With PET-OMat-S (machine-learned potential), we obtain for intermetallic Ni₃In₄ in I4/mmm (remark: without LO-TO splitting) a top optical phonon of 163 cm-1.
With PBE, we obtain for WZrP₂O₂ in Cm a volume of 19 Å³/atom.
With GW (G₀W₀@PBE), we obtain for GeTiO₃ in Amm2 a calculated band gap of 3.9 eV.
Calculations on LiHgSn in P63/mmc with PBEsol yield a volume of 22 Å³/atom.